Calculated properties

- SrZn2As2 in I4/mmm, (101) surface, 11.5 Å film: MS-PBEl (remark: doubtful: it includes the strain energy of another functional's geometry) surface energy γ 0.49 J m-2
- rhombohedral Sr2SeBr2 in R-3m, no. 166, free-standing 2D crystal, 1 layer: r2SCAN+D3(BJ) E_vac − E_VBM 7.02 eV
- fluorite NpO2, (110)-oriented surface, 3.8 Å film: r2SCAN+SOC electron affinity χ 3.31 eV
- orthorhombic CaRhSn2 in Cmcm, no. 63, (001)-oriented surface, 11.2 Å film: MACE-MPA-0 (machine-learned potential) surface energy γ 0.81 J m-2
- orthorhombic La2ZrO5 in Cmcm, no. 63, neutral La-site vacancy (V_La), 32-atom cell: PBEsol theoretical largest spacing between adjacent energy levels near the Fermi level 2.619 eV, theoretical energy separation between the highest filled and lowest empty states 0.617 eV
- monoclinic HfTiSSe3 in C2/m, no. 12, free-standing 2D crystal, 2 layers: r2SCAN+D3(BJ)-ATM theoretical E_gap 0.19 eV
- hexagonal MgB2, Nb on the Mg site (Nb_Mg), 1 in 8: PBEsol+DMFT long-time d-shell moment in the paramagnet (maximum over sites) 0.239 Bohr magnetons, highest instantaneous on-site magnetic moment of the d electrons 1.704 Bohr magnetons
- orthorhombic Sc5Te2 in Cmcm, no. 63, neutral Sc-site vacancy (V_Sc) (site 2 of 5), 28-atom cell: HSE06 D(E) averaged from about 0.4 eV below to about 0.4 eV above EF 0.698 states/eV per atom
- monoclinic Mg2Pb5S5Se2 in Cm, no. 8, neutral Se antisite on the S site (Se_S) (site 4 of 5), 42-atom cell: AM05 theoretical energy separation between the highest filled and lowest empty states 0.177 eV
- ScMn2Ga4 in I4/mmm, (101) surface, 4.0 Å film: r2SCAN D(E) averaged from about 0.2 eV below to about 0.2 eV above EF 0.536 states/eV per atom, spin polarization near the Fermi level 8.05 %, largest single-site spin moment (m_max) 4.054 Bohr magnetons
- hexagonal NbMnAs in P-62m, no. 189, (10-10)-oriented surface, 5.6 Å film: HSE12s (remark: not the ground state) workfunction 3.90 eV
- tetragonal HfTa4Nb5 in P4/mmm, no. 123: HSE06 D(E) averaged from about 0.2 eV below to about 0.2 eV above EF 1.183 states/eV per atom